When Al-for-Ru substitution at the CSL interface of RuAl(110) and 3C-SiC(111) (Si-terminated) (1.64 nm² per antisite atom, 13:20 surface unit cells, rotation angle 16.1°, misfit strains of 0.8% and -1.3% taken up by SiC) is calculated with PBEsol (remark: not checked against measurements; an idealized interface, with no sites tried inside the SiC), the segregation energy from a substitutional site in bulk RuAl (negative if bound) (most stable site) is -0.40 eV. When P replacing Ru at the Σ7 (321) symmetric tilt boundary about [-111] in CsCl-type RuAl (1 solute atom per 1.00 nm²) is calculated with PBEsol (remark: not checked against measurements), the segregation energy from a substitutional site in bulk RuAl (negative if bound) (most stable site) is -1.31 eV.